Task: estimate the r²SCAN+rVV10 result for the etch step H2O2(g) → H2O (near the surface, with no covalent bond to it) + O (on the site's neighbour Si and a further Ge), with the surface's Si-Ge parted (the first reaction of H2O2 near the Si-Si back bond of (*Ge)(*GeH)(*Si)SiH) on Si0.5Ge0.5(100)-(2×1):H (one H per dimer atom) (at a site with one Si that starts bonded to Si at 2.36, Si at 2.36, Si at 2.39 and Ge at 2.41 Å, 1.22 nm² cell) (remark: its k-points omit Γ, so the gap may be too wide; one random arrangement of the alloy).
Answer: highest occupied level of the slab (before the step, relative to vacuum) -5.06 eV and lowest unoccupied level of the slab (before the step, relative to vacuum) -3.37 eV

Task: estimate the PBE0-D3(BJ)//ωB97X-D3(BJ) result for the gas-phase dissociative electron attachment e⁻ + GeMe2I → GeMeI⁻ + CH3 (remark: not checked against measurements).
Answer: thermochemical threshold energy at 0 K 0.49 eV